r2SCAN predicts that Hf5Nb2N7 (space group C2/m, No. 12) (with the lattice vectors of Ti5Nb2N7) has a near-Fermi-level density of states (DOS, window half-width ≈ 0.4 eV) of 0.232 states/eV per atom.
PBEsol predicts that CaAl2ZrO6 (space group R32, No. 155) (at 4.5 gigapascals) has a theoretical minimum vertical band gap of 3.768 eV.
PET-OMat-S (machine-learned potential) gives GeScGaSe4 (space group I-4m2, No. 119) a volume of 23.3 Å3/atom.
PBEsol gives MgZnW2O8 (space group P2, No. 3) (uniaxial [001] strain of +2.4%, laterally clamped) an average nearest-neighbor distance of 1.890 angstrom, a shortest Zn nearest-neighbour distance of 2.041 angstrom and a d_max from Zn to its first coordination shell of 2.194 angstrom.
LDA gives PbHgSTe (space group Pmm2, No. 25) (remark: doubtful: it includes the strain energy of another functional's geometry) a heat of formation of -0.21 eV per atom.
PBEsol gives rock-salt TaC (space group Fm-3m) a ρ of 14.61 g/cm³, an average nearest-neighbor distance of 2.222 angstrom, a unit-cell edge length a of 4.444 angstrom and a mean Ta-site bond distance (CN = 6) of 2.222 angstrom. Experimentally, it has a density of 14.5 g/cm³ (cubic, 293 K) and a = 4.454 Å (cubic).
MACE-MPA-0 (machine-learned potential) predicts that ilmenite-type ZnTiO3 has a heat of formation of -2.53 eV per atom. Experiment gives ZnTiO3 (R-3) a formation enthalpy of -309.1 kcal/mol (298 K).
rSCAN predicts that YScSi2O7 (space group C2, No. 5) has a theoretical band-gap energy of 5.33 eV.